r²SCANh gives Na2LiWO3F3 in R3 (remark: doubtful: the cell and its end members may not have kept one structure) an enthalpy of mixing ΔH<sub>mix</sub> from the R3 end members Na<sub>3</sub>WO<sub>3</sub>F<sub>3</sub> and Li<sub>3</sub>WO<sub>3</sub>F<sub>3</sub> of 8.861 meV per atom.